With GGA-PBE, we obtain for substitutional Rh on the Fe site (Rh_Fe) in rhombohedral CoFe (R-3m) (1 out of 16) a substitution energy of -0.1 eV.
Calculations on substitutional Ag on the Cd site (Ag_Cd) in trigonal H2CdO2 (P-3m1) (at a (0001) biaxial strain of +1% (ordered structure's axes), site fraction 1/6) with rev-vdW-DF2 yield a substitution energy of 2.8 eV.
Calculations on substitutional Zr on the Ti site (Zr_Ti) in orthorhombic TiSi (titanium monosilicide) (Cmmm) (+1.2% (100) epitaxial strain, dopant fraction 1/16) with GGA-PBEsol yield a substitution energy of 0.1 eV.
With r2SCAN+rVV10, we obtain for B substituting for C in Si7C (P-1) (1 in 4) a substitution energy of -0.7 eV.